Simulation summary

Calculations on an O atom (bonded to 1 Ga and 2 Zn; 2.93 Å from the defect) at interstitial H (charge -1; as H on metal; nearest metals Zn at 1.6 Å, In at 2.0 Å, Zn at 2.5 Å, Zn at 2.5 Å and Ga at 3.0 Å) in am-InGaZnO4 with LAK on r2SCAN geometries (remark: such values missed their lab check; a learned potential made the glass; usually not the lowest form at this charge; the sign means little, as η is near 1) yield a ¹⁷O quadrupole coupling C_Q (eQV_zz/h) of -3.25 MHz.